Simulation summary

Formula, Case, Method, Remark, Result
a free-standing (101) film of 8 cation layers cut from polar orthorhombic (Pca21) ZrO2, "polar axis c, 1×2 cell, with 3 × (F⁻ added on the positive face and O replaced by F on the negative face) per 74 Å² cell", r2SCAN+rVV10, not checked against measurements; the k-mesh can miss a band edge, ionisation energy of the positively polarised face 7.46 eV; ionisation potential at the negatively polarised face 6.28 eV; electron affinity (positive polarization face) 4.02 eV; depth of the conduction band minimum below the vacuum level of the negative polar face 2.84 eV; calculated band gap (counting any surface states) 3.4 eV
a free-standing (001) film of 3 cation layers cut from polar orthorhombic (Pca21) HfO2, "polar axis c, with 2 H2O taken up on each face and 1 × (H⁺ taken off on the positive face and H⁺ added on the negative face) per 26 Å² cell", one-shot HSE06 on r2SCAN+rVV10 orbitals and geometries, not checked against measurements; sensitive to the arrangement of H; the k-mesh can miss a band edge, ionisation energy of the positively polarised face 6.82 eV; ionisation potential at the negatively polarised face 6.33 eV; electron affinity (positive polarization face) 1.14 eV; depth of the conduction band minimum below the vacuum level of the negative polar face 0.65 eV; calculated band gap (counting any surface states) 5.7 eV
a free-standing (011) film of 6 cation layers cut from polar orthorhombic (Pca21) Hf0.5Zr0.5O2, "polar axis c, Hf and Zr in alternate planes, 1×2 cell, with 1 × (O²⁻ added on the positive face and O²⁻ taken off on the negative face) per 75 Å² cell", r2SCAN+rVV10, the same calculation in HSE06 missed its lab check; the k-mesh can miss a band edge, ionization energy from the bulk VBM at the positive polar surface 6.42 eV; depth of the bulk valence band maximum below the vacuum level of the negative polar face 6.13 eV
unsupported (11-20) nanosheet of 10 cation layers taken from the wurtzite polymorph of ZnO (P6_3mc), "substitutional NH on O sites, 1 per side per 29 Å² cell", r2SCAN+rVV10, the same calculation in HSE06 missed its lab check; sensitive to the arrangement of H; the k-mesh can miss a band edge, "IP (bulk VBM, average of both sides) 5.41 eV"
a free-standing (100) film of 12 cation layers cut from rock salt (Fm-3m) AlN, bare, one-shot HSE06 on r2SCAN+rVV10 orbitals and geometries, not checked against measurements; the k-mesh can miss a band edge, mean IE of the two faces 5.45 eV; electron affinity averaged over both surfaces 1.05 eV; calculated band gap (counting any surface states) 4.4 eV